Computed values

Formula	Space group	Method	Formation energy per O atom by the RPA [eV]
tetragonal Ca₂Ta₅O₉	P4/mmm	derived from the RPA on formation and cohesion (on r²SCAN's orbitals)	-4.75
Ba3Ga3TaSi2O14	P321	derived from the RPA on formation and cohesion (on r²SCAN's orbitals)	-4.84